Within r2SCAN meta-GGA, Zr5GaBi (C2/m) is found to have an E_f of -0.35 eV/atom.
GaIn2Te4Br (C2, no. 5) was studied in HSE06 hybrid DFT, where its calculated smallest direct gap equals 1.80 eV.
Zn3Li2P2H2 (R-3m, no. 166) was studied in r2SCAN meta-GGA, where its volume equals 16.9 Å^3/atom.
GaCuGe2P4 (Pc, no. 7) (ISPIN = 1) was studied in r2SCAN+rVV10, where its calculated E_gap equals 0.77 eV.
NiBa5O2 (P-1, no. 2) was studied in r2SCAN meta-GGA, where its volume equals 45.4 Å^3/atom.
Within r2SCAN meta-GGA, LaLi3As2 (Pbcn, no. 60) is found to have an E_f of -1.13 eV/atom.
V(AsO3)(O2) (Cc) was studied in DD-r2SCANH with spin-orbit coupling, where its calculated E_gap equals 4.31 eV.
Within r2SCAN+rVV10, SnCrAuTe5 (P2/m, no. 10) is found to have a volume of 28.5 Å^3/atom.
TlMnAs (P4/nmm, no. 129) was studied in r2SCAN meta-GGA, where its max. atomic moment equals 3.89 μ_B, its saturation magnetization equals 0.00 T, its Fermi-level spin polarization magnitude equals 0.00 % and its energy of the lowest non-ferromagnetic order relative to the ferromagnetic state equals -364 meV per magnetic atom.
InGaSe3 (R3m) was studied in r2SCAN+rVV10, where its volume equals 25.5 Å^3/atom.
Within PET-MAD, harmonic, on a structure that the potential relaxed and DFT didn't, Pt3NbSi (P4/nmm, no. 129) is found to have a lowest Γ-point optical phonon frequency from a machine-learned potential (negative if imaginary) of 66 cm-1, an ω_max(Γ) (MLIP, no LO-TO splitting) of 388 cm-1, a MLIP-predicted frequency of the softest cell-doubling mode (negative for an unstable mode) of 35 cm-1, a largest imaginary phonon frequency from a machine-learning potential (given as negative, 0 if none) of 0 cm-1, a highest phonon frequency from a machine-learned interatomic potential of 390 cm-1 and a MLIP-predicted mean phonon wavenumber of 170 cm-1.
Within r2SCAN meta-GGA, Cu2P4S11 (C2, no. 5) is found to have a modulus of elasticity in shear of 20 GPa and a Young's modulus E of 48 GPa.
Ag2Cu2O5Se (P-1, no. 2) was studied in r2SCAN+rVV10, where its volume equals 13.3 Å^3/atom.
NiCu2N2F4 (P2/m, no. 10) (start: HSE06) was studied in spin-polarised G0W0@HSE06, where its HSE06+G0W0 offset of the lowest empty d level above the conduction band minimum equals 1.93 eV.
Ag6VBa (P4/nmm, no. 129) was studied in r2SCAN meta-GGA, where its max. atomic moment equals 1.83 μ_B, its saturation magnetization equals 0.00 T and its Fermi-level spin polarization magnitude equals 0.00 %.
Within r2SCAN+rVV10, V2O5 (Pnma, no. 62) is found to have an E_f of -2.48 eV/atom. In the lab, V2O5 (Pmmn) shows a formation enthalpy of -1550.2 kJ/mol (298 K).